crystal  system  method  remark  change from the bulk in the spacing between cation layers 1 and 2 (counted from the face with the higher vacuum level) [%]  change from the bulk in the spacing between cation layers 2 and 3 (counted from the face with the higher vacuum level) [%]  change from the bulk in the spacing between cation layers 3 and 4 (counted from the face with the higher vacuum level) [%]  change from the bulk in the spacing between cation layers 4 and 5 (counted from the face with the higher vacuum level) [%]  change from the bulk in the spacing between cation layers 5 and 6 (counted from the face with the higher vacuum level) [%]
isolated slab with 6 metal-atom layers built from bulk P42/nmc ZrO2 in the (110) orientation  hkl in the 3.6 × 3.6 × 5.2 Å cell setting, 1 NH3/26 Å² adsorbed on each face  r2SCAN+rVV10  not checked against measurements; it may have no barrier to the lower form; sensitive to the arrangement of H; only metastable  0.9  0.2  0.1  1.0  -0.6